First-principles data

We ran HSEsol on IrNi5 (P-62m) (at 16 GPa) (remark: doubtful: the cell isn't fully relaxed) and found that its calculated band gap is 0.0 eV.
We ran PBEsol on RbAg$_{2}$TlSe$_{2}$ (P$\bar{3}$m1, No. 164) (P$\bar{3}$m1 configuration, 25% heteroatomic pairs) and found that its calculated band gap is 0.0 eV.